DFT results

Crystal; Space group; System; Theory; Remark; Result
Cs5Mo4AsO16; P-1; -; DFT-r2SCAN; -; bulk modulus K 22 GPa
cubic yttrium iridium sulfide (Y3IrS6); No. 206; -; DFT-r2SCAN; -; bulk modulus K 81 GPa
La6Ce3N10; R-3m; -; DFT-r2SCAN; -; volume per atom 17.6 Å3/atom
tetragonal rubidium indium telluride (RbInTe2); No. 140; -; DFT-r2SCAN; -; net magnetization 0.00 μB/atom
lanthanum zirconate pyrochlore; -; -; DFT-HSE06; without LO-TO splitting; highest-frequency Γ mode without LO–TO splitting 747 cm⁻¹
cubic BiAs3O6; No. 212; -; DFT-PBEsol; -; enthalpy of formation -1.23 eV per atom
hexagonal CoRu3 intermetallic; No. 187; -; DFT-r2SCAN; -; volume per atom 12.9 Å3/atom
rhombohedral Sr15Sn(CN2)16; No. 160; -; B3LYP; -; enthalpy of formation -0.87 eV per atom
AgPt4Te4; P-3m1; -; r2SCAN+D4; -; "exfoliation energy normalised by in-plane area 37.3 meV Å⁻²; exfoliation energy without dispersion correction 17.2 meV Å⁻²"
Rh2InSn3; Fmm2; (001) surface, sites: 2; RPA, on RPBE's structures; -; adsorption energy of CO in the random phase approximation -0.69 eV
tetragonal STO; -; -; an optimally tuned hybrid (PBE-based, with a spin-orbit correction); -; offset of the lowest direct gap above the band gap, calculated with the optimally tuned hybrid 0.00 eV
Mg4CrRhV6O16; R-3m; -; DFT-r2SCAN; -; bulk modulus K 178 GPa
tetragonal Ti2BeAl intermetallic; No. 123; (110) slab; DFT-r2SCAN; -; workfunction 3.91 eV
tetragonal Fe3Co intermetallic; No. 123; (110) slab, slab: large; DFT-r2SCAN; -; N adsorption energy (r2SCAN) -1.16 eV
trigonal Sc12Sb4N11; No. 164; -; DFT-r2SCAN; -; volume per atom 14.4 Å3/atom
triclinic LiGeSeS; No. 2; -; r2SCAN+D4; -; bulk modulus K 25 GPa
tetragonal K2CdGeSe4; No. 121; -; r2SCAN+rVV10; -; "mass density 4.47 g cm⁻³; formation energy with respect to competing phases -26 meV per atom; E_coh 3.22 eV per atom"
trigonal calcium gold aluminum fluoride (CaAuAlF10); No. 143; -; r2SCAN+rVV10; -; net magnetization 0.00 μB/atom
cubic lanthanum nickel germanide (La3Ni7Ge); No. 224; -; DFT-r2SCAN; -; enthalpy of formation -0.33 eV per atom
trigonal SnP (tin monophosphide); No. 164; -; r2SCAN+rVV10; -; volume per atom 25.5 Å3/atom
cubic manganese arsenide (Mn5As4); No. 215; -; DFT-r2SCAN; -; volume per atom 21.9 Å3/atom
tetragonal strontium ruthenium silicide (SrRu2Si2); No. 139; -; DFT-r2SCAN; -; "rms group velocity of electrons at the Fermi energy 4.16 10⁵ m/s; a-axis plasma frequency 3.11 eV; ħω_p,b 3.11 eV; plasma frequency for light polarized along c 2.64 eV"
BiScO3; R3c; -; DFT-r2SCAN; -; net magnetization 0.00 μB/atom
Ce4PdO9; Fmmm; -; DFT-r2SCAN; -; "mass density 7.23 g cm⁻³; formation energy with respect to competing phases 35 meV per atom; E_coh 6.49 eV per atom"